DFT-r2SCAN predicts that NiAs-type CuSn has a D_calc of 8.14 g/cm^3, an energy relative to competing phases of 11 meV/atom, an atomization energy per atom of 3.57 eV/atom and a Fermi-level density of states of 0.31 per eV per atom. r2SCAN+rVV10 gives LaRh (No. 63) an average volume per atom of 23 Å^3/atom. r2SCAN+rVV10 predicts that As2Cu2Th (No. 164) has an enthalpy of formation of -0.7 eV/atom. DFT-PBE gives Cu3K2Se3 (No. 129) an average volume per atom of 23 Å^3/atom. DFT-r2SCAN predicts that CaCu (No. 221) has an enthalpy of formation of 0.0 eV/atom. r2SCAN+rVV10 predicts that the (001) Ru2Si2Th surface (No. 139) has a surface energy γ of 1.9 J/m2. r2SCAN+rVV10 predicts that the (001) BaN2Zr surface (No. 129) has an E_vac − E_VBM of 2.3 eV. Our DFT code (r2SCAN) gives Cu2O, doped with 10^18 cm⁻³ Li, grown at 600 °C with anion share 0 and 10^−1 bar of hydrogen, annealed at 400 °C (remark: hydrogen from H2 or its compound with the anion, whichever gives it the lower chemical potential) an acceptor ionization energy EA of 0.145 eV and a log10 of the compensating charge concentration in cm⁻³ of 13.69. PBEsol against the same mixture gives AsNV3 (No. 63) (compare: mixture) a PBEsol energy relative to the mixture of competing phases of 18 meV/atom. r2SCAN+rVV10 gives the (0001) B2CTh surface (No. 166) a surface energy γ of 2.3 J/m2. DFT-r2SCAN gives Cs2Pd2Pt (No. 164) a magnetization M of 0.0 μB/atom. VASP (PBE) predicts that germanium (111) surface strained by +3% with arsenic, chlorine and fluorine each occupying a third of the sites has a grafting energy E_graft of -0.265 eV per site. DFT-HSE06 predicts that LaO6Sr2V (No. 36) has a calculated minimum direct band gap of 4.18 eV. r2SCAN, with faces that a learned potential relaxed and DFT didn't gives BaF5Y (No. 15) a formation energy of a 5 nm nanoparticle from MLIP-relaxed slabs (no DFT relaxation) of -4.310 eV/atom. r2SCAN+rVV10, against HSE06's band edges predicts that the H_i defect in Br3CuPb (No. 63) has a donor energy level below the bottom of the conduction band of 1.31 eV, an interstitial hydrogen acceptor energy EA − EV of 1.37 eV and a trap depth of the deepest defect level, relative to the nearest band edge of 1.31 eV. VASP (RPBE) gives the Os3Re/Os(0001) surface at 100 Pa and 400 °C (remark: counted from water less hydrogen) an O adsorbate energy of -0.31 eV.